Calculated properties

TaReS$_{4}$ (space group P$\bar{1}$), Br atom occupying a S lattice site (site 3 of 4), sublattice concentration 1/24 by SevenNet-l3i5 (machine-learned potential) (remark: doubtful: it includes the strain energy of another functional's geometry) → substitution energy 0.13 eV
Ni2Ag2Cu2Al9 (space group P3m1), Fe substituting for Cu (site 2 of 2), 1 in 6 by DFT-HSE06 → near-Fermi-level density of states (DOS, window half-width ≈ 0.4 eV) 0.171 states/eV per atom
V4GaGe (space group P4/mmm), Sn substituting for Ge, 1 in 4 by DFT-r2SCAN → unit-cell parameter a 3.168 Å, lattice parameter c 8.287 Å, average distance from the dopant site to its 10 nearest neighbors 2.710 Å, relative change in volume per atom 2.103 %
Cs$_{2}$KRbTeSe$_{5}$ (space group Cm) by DFT-PBEsol → mixing energy relative to Cs$_{2}$KRbTe$_{6}$ and Cs$_{2}$KRbSe$_{6}$ in the Cm structure -26.72 meV/atom